Computed values

Within PET-MAD-S 1.6 (machine-learned potential), NaAgO [F-43m] is found to have a lowest ω_opt(Γ) (< 0 if imaginary) of 126.7 cm⁻¹.
Within SevenNet-0 (machine-learned potential), MgZnAsI [P3m1, no. 156] is found to have a lowest ω_opt(Γ) (< 0 if imaginary) of 29.81 cm⁻¹.
Within PET-MAD-S 1.6+D3(BJ) (machine-learned potential), Mo2SeTe3 [P3m1, no. 156] is found to have a lowest ω_opt(Γ) (< 0 if imaginary) of 25.93 cm⁻¹.
Within PET-OMat-S (machine-learned potential), IrCo4Ni2 [Cm] is found to have a lowest ω_opt(Γ) (< 0 if imaginary) of 107.5 cm⁻¹.
Within PBEsol, TiTaC2 [P4/mmm, no. 123] (+2% strain applied along the [100] axis) is found to have a lowest ω_opt(Γ) (< 0 if imaginary) of 237.3 cm⁻¹.
Within MACE-MPA-0 (machine-learned potential), white tin (Sn) is found to have a lowest ω_opt(Γ) (< 0 if imaginary) of 47.77 cm⁻¹.
MnAu2 [I4/mmm, no. 139] (at 15 gigapascals) was studied in PBE, where its lowest ω_opt(Γ) (< 0 if imaginary) equals 129.8 cm⁻¹.
Within GFN1-xTB (tight binding), GeSi3 [P-4m2, no. 115] is found to have a lowest ω_opt(Γ) (< 0 if imaginary) of 101.7 cm⁻¹.
NaBrF6 [R-3, no. 148] was studied in vdW-DF-C09, where its lowest ω_opt(Γ) (< 0 if imaginary) equals 31.78 cm⁻¹.
Within PET-MAD-S 1.6 (machine-learned potential), HfMo2N3 [Cm, no. 8] is found to have a lowest ω_opt(Γ) (< 0 if imaginary) of 93.57 cm⁻¹.
Ca3GeO [Pm-3m] (on the lattice of Ca3PbO) was studied in LDA (remark: doubtful), where its lowest ω_opt(Γ) (< 0 if imaginary) equals 83.91 cm⁻¹.
TiRuIrAl [P4mm, no. 99] (+1% strain applied along the [110] axis) was studied in PBEsol, where its lowest ω_opt(Γ) (< 0 if imaginary) equals 140.8 cm⁻¹.